DFT results

According to transition-state theory on optB88-vdW//r2SCAN+rVV10, MoO2Cl2 adsorbed on a full inhibitor layer of acetylacetone (enol) (bound by Hacac → C5H7O2* + ½ H2; 2.7 per nm²), less one molecule per cell, on bare W(110) (1.48 nm² cell, gas at 10 Pa) (remark: not checked against measurements; its electronic state is in doubt; with estimated vibrations) has a common logarithm of the fraction of sites occupied by the intact molecule at equilibrium at 400 °C, disregarding reactions of 0.0.
At the transition-state theory on r2SCAN+rVV10 level, thiophene adsorbed on non-crystalline SiO2 with 4.1 surface OH groups per square nanometer (1.45 nm² supercell, gas pressure 10 Pa) (remark: not checked against measurements; one patch of a glass that a learned potential made; the reference surface relaxed to a lower form; the slab has a lower form) shows a common logarithm of the fraction of sites occupied by the intact molecule at equilibrium at 250 °C, disregarding reactions of -5.9.
At the transition-state theory on rev-vdW-DF2//r2SCAN+rVV10 level, RuO4 adsorbed on a full inhibitor layer of butyltrihydroxysilane (bound by Si(nBu)(OH)3 + NH2* → SiC4H11O3* + NH3; 3.4 per nm²) on a-Si3N4 with 4.3 NH2/nm² and 4.3 NH/nm² (1.16 nm² supercell, gas pressure 10 Pa) (remark: not checked against measurements; one patch of a glass that a learned potential made; the slab has a lower form; with estimated vibrations) shows a common logarithm of the fraction of sites occupied by the intact molecule at equilibrium at 250 °C, disregarding reactions of -9.1.
At the transition-state theory on rev-vdW-DF2//r2SCAN+rVV10 level, bis(ethylbenzene)molybdenum adsorbed on a full inhibitor layer of bis(dimethylamino)dimethylsilane (bound by SiMe2(NMe2)2 + H* → SiC4H12N* + C2H7N; 1.8 per nm²), less one molecule per cell, on amorphous Al2O3 with 7.2 OH per nm² (1.11 nm² cell, gas at 10 Pa) (remark: not checked against measurements; crowded by its periodic images; one patch of a glass that a learned potential made; the slab has a lower form; with estimated vibrations) shows a common logarithm of the fraction of sites occupied by the intact molecule at equilibrium at 250 °C, disregarding reactions of -4.3.
According to transition-state theory on optB88-vdW//r2SCAN+rVV10, bis(ethylcyclopentadienyl)ruthenium adsorbed on a full inhibitor layer of ethanethiol (bound by EtSH → C2H5S* + ½ H2; 6.3 per nm²), less one molecule per cell, on clean Ru(0001) (1.57 nm² supercell, gas pressure 10 Pa) (remark: not checked against measurements; with estimated vibrations) has a common logarithm of the fraction of sites occupied by the intact molecule at equilibrium at 250 °C, disregarding reactions of -7.7.
According to transition-state theory on r2SCAN+rVV10, bis(ethylbenzene)molybdenum adsorbed on a full inhibitor layer of acetic acid (bound by AcOH → C2H3O2* + ½ H2; 5.6 per nm²), less one molecule per cell, on bare TiN(100) surface (1.78 nm² supercell, gas pressure 10 Pa) (remark: not checked against measurements; with estimated vibrations) has a common logarithm of the fraction of sites occupied by the intact molecule at equilibrium at 250 °C, disregarding reactions of -5.1.